First-principles data

At the r2SCAN meta-GGA level, a single N-for-O substitution in an amorphous oxide with cation composition In:Ga:Zn = 2:2:1 (O site originally coordinated by two Ga at 1.85 and 1.86 Å and one In at 2.25 Å) (remark: a learned potential made the glass; not checked against measurements, and a related check on crystals missed; a single hole may be bound too weakly; one site in one model) shows an effective U of the defect of 0.98 eV. At the transition-state theory on ωB97M-V//r2SCAN+rVV10 level, tetrakis(dimethylamido)hafnium adsorbed on a full inhibitor layer of ethanol (bound by EtOH + OH* → C2H5O* + H2O; 4.5 per nm²), less one molecule per cell, on hydroxylated (-111) surface of monoclinic ZrO2, with 4.5 bridging OH groups per nm² (surface cell area 1.33 nm²) (remark: not checked against measurements; with estimated vibrations) shows an activation energy of non-dissociative desorption at 250 °C (Arrhenius) of 1.32 eV, a 150 °C rate constant for desorption as the intact molecule, as log10(k/s⁻¹) of 7.0, a 250 °C rate constant for desorption as the intact molecule, as log10(k/s⁻¹) of 10.0 and a 350 °C rate constant for desorption as the intact molecule, as log10(k/s⁻¹) of 12.0. At the r2SCAN meta-GGA level, the (211) twin boundary in rutile TiO2 (remark: not checked against measurements; may depend on the cell's size) shows a work of separation of 1.71 J m-2. According to scalar-relativistic MP2, an isolated neutral Ge–Ag atom pair (unrestricted formalism, lowest electronic state obtained) (remark: unlike r2SCAN's) has a twice the total spin projection (2S_z) at 1.5 Å of 1. According to r2SCAN+rVV10, the etch step (*Si)SiBr3 + HBr(g) → *SiH + SiBr4(g) (HBr breaking the last Si-Si back bond; once the site has reacted with 2 HBr) on Si(100)(2×1) with two H atoms per dimer (one on each Si) (cell area 1.18 nm²) (remark: not checked against measurements; may include the relief of strain in an etched pit) has an energy of the separated products relative to the separated reactants of -0.91 eV, a ΔE (separated reactants → adsorbed products) of -1.32 eV and a desorption energy of the gas-phase product of 0.41 eV. At the ωB97M-V//ωB97X-D3(BJ) level, the gas-phase protolysis SiH3N(CH3)2 + CH3OH → SiH2(N(CH3)2)(OCH3) + H2 shows an Eckart tunnelling factor κ at 100 °C for the highest TS of 2.8, an Eckart tunnelling factor κ at 200 °C for the highest TS of 1.8, an Eckart tunnelling factor κ at 300 °C for the highest TS of 1.5 and an Eckart tunnelling factor κ at 400 °C for the highest TS of 1.3. At the PBEsol + a wind-force scattering model level, the impurity-diffusion jump of one palladium atom into a neighboring molybdenum vacancy in Mo (molybdenum) in Im-3m (2.73 Å hop along (0.5, 0.5, 0.5) in fractional coordinates) (remark: the same calculation in r2SCAN missed its lab check; its sign is often wrong in transition metals) shows a wind effective charge–resistivity product K for current along the hop direction (negative if the atom is pushed with the electrons) of -132 μΩ-cm. At the HSE06 hybrid DFT level, the (F_O + V_O) complex in monoclinic hafnium oxide in P21/c (3-fold Hf-coordinated O site (mean distance 2.08 Å) and 3-fold Hf-coordinated O site (mean distance 2.08 Å), total magnetic moment 0 μB for q = +3 and 1 μB for q = +2) (remark: the pair isn't bound at some charges; such values missed their lab check) shows a 0 K emission peak width (FWHM) for capture of a CBM electron by the +3 charge state of 0.51 eV.